{"formula": "rock salt-type AlN:Y (16.7% of cations)", "case": "stress-free, one quasi-random Al40Y8N48 cell", "xc": "r2SCAN+rVV10", "remark": "this method missed its lab check", "energy relative to the wurtzite phase [meV per formula unit]": 269.6}
{"formula": "AlN:Dy (33.3 cat%), layered hexagonal structure with the layers fixed flat", "case": "stress-free, one quasi-random Al32Dy16N48 cell", "xc": "HSE06 on r2SCAN+rVV10 geometries", "remark": "not checked against measurements", "energy relative to the wurtzite phase [meV per formula unit]": 221.5}
{"formula": "zinc blende Al0.67Sc0.33N doped with Ge on 12.5% of cation sites, charge-compensated by cation vacancies on 4.17% of cation sites", "case": "stress-free, one quasi-random Al24Sc16Ge6N48 cell", "xc": "r²SCAN", "remark": "not checked against measurements", "energy relative to the wurtzite phase [meV per formula unit]": 97.2}
{"formula": "zinc blende GaN", "case": "stress-free", "xc": "r²SCAN", "remark": "not checked against measurements", "energy relative to the wurtzite phase [meV per formula unit]": 14.0}
{"formula": "rock salt-type AlN:Sc (16.7% of cations)", "case": "stress-free, one quasi-random Al40Sc8N48 cell", "xc": "HSE06 on r2SCAN+rVV10 geometries", "remark": "the same calculation in r2SCAN+rVV10 missed its lab check", "energy relative to the wurtzite phase [meV per formula unit]": 171.0}
{"formula": "sphalerite-type Al0.75Sc0.25N with 12.5% Zn occupancy of the cation sites and a compensating vacancy fraction of 4.17% on the N sites", "case": "stress-free, one quasi-random Al30Sc12Zn6N46 cell", "xc": "DFT-LDA", "remark": "not checked against measurements", "energy relative to the wurtzite phase [meV per formula unit]": 67.3}
{"formula": "rock salt AlN with In on 16.7% of the cation sites", "case": "stress-free, one quasi-random Al40In8N48 cell", "xc": "DFT-LDA", "remark": "the same calculation in r2SCAN+rVV10 missed its lab check", "energy relative to the wurtzite phase [meV per formula unit]": 385.2}
{"formula": "zinc blende GaN co-doped with 16.7% Zn and 8.33% Ta on the cation sites", "case": "stress-free, one quasi-random Ga36Zn8Ta4N48 cell", "xc": "DFT-LDA", "remark": "not checked against measurements", "energy relative to the wurtzite phase [meV per formula unit]": 56.8}